Computed values

| formula | space group | theory | remark | result |
|---|---|---|---|---|
| Ni2Te3O8 | C2/c | r²SCAN+U | - | spin polarisation of a current along its best direction 0.00 %; largest altermagnetic splitting 0.00 eV; mean altermagnetic splitting 0.000 eV; lead of the best altermagnetic order over the best other -4.9 meV per magnetic atom |
| WTcO4 | I41md | DFT-r2SCAN | not an altermagnet | spin polarisation of a current along its best direction 0.00 %; largest altermagnetic splitting 0.00 eV; mean altermagnetic splitting 0.000 eV |
| La3MoO6 | R-3 | r²SCAN+U | not an altermagnet | spin polarisation of a current along its best direction 0.00 %; largest altermagnetic splitting 0.00 eV; mean altermagnetic splitting 0.000 eV |
| CuO | C2/c, #15 | r²SCAN+U+rVV10 | not an altermagnet | spin polarisation of a current along its best direction 0.00 %; largest altermagnetic splitting 0.00 eV; mean altermagnetic splitting 0.000 eV |
| Mo2O5 | Pc | r²SCAN+U | not an altermagnet | spin polarisation of a current along its best direction 0.00 %; largest altermagnetic splitting 0.00 eV; mean altermagnetic splitting 0.000 eV |
| Mn4Ni3Cu8Au | P4/mmm, #123 | DFT-r2SCAN | - | spin polarisation of a current along its best direction 51 %; largest altermagnetic splitting 0.64 eV; mean altermagnetic splitting 0.104 eV; lead of the best altermagnetic order over the best other 42.7 meV per magnetic atom |
| GeRuO4 | P2_1/c, #14 | DFT-r2SCAN | not an altermagnet | spin polarisation of a current along its best direction 0.00 %; largest altermagnetic splitting 0.00 eV; mean altermagnetic splitting 0.000 eV |
| V5O8 | Cc, #9 | r²SCAN+U | not an altermagnet | spin polarisation of a current along its best direction 0.00 %; largest altermagnetic splitting 0.00 eV; mean altermagnetic splitting 0.000 eV |